Simulation summary

compound	space group	system	method	bulk modulus B [GPa]
Cd$_2$SeTe	P3m1	-	SG4	45
palladium monogermanide (PdGe)	Cmcm	constrained to the PdSb lattice	r²SCAN	39
NiCo$_2$TiSi$_5$	P3m1	-	MACE-MPA-0 (machine-learned potential)	165
Ni$_2$Pd$_3$La	P6/mmm	-	r²SCAN	145
HfNbGaC	P-6m2	-	GGA-PBEsol	174
CrAg5	C2/m	-	SevenNet-0 (machine-learned potential)	89
Ga$_2$Al$_2$ScN$_5$	Imm2	-	PET-OMAD-S (machine-learned potential)	177
CoNi5Al2	I4/mmm	-	PET-OMat-S (machine-learned potential)	180
AuAg$_2$	P$\bar{3}$m1	-	r²SCAN	120
gallium sesquitelluride (Ga$_2$Te$_3$)	Imm2	-	r²SCAN	26
PtRuV$_2$	Cmmm	-	SevenNet-0 (machine-learned potential)	253
Li2NbVS4	P-6m2	-	SevenNet-l3i5 (machine-learned potential)	73
NiPtSi	P4/nmm	-	r²SCAN	231
NiNb$_2$	Fmmm	-	PET-OMat-S (machine-learned potential)	176
Nb$_2$Zr$_2$CN	P3m1	-	PET-OMAD-S (machine-learned potential)	163
Pd2Ge	I4/mmm	-	GGA-PBEsol	162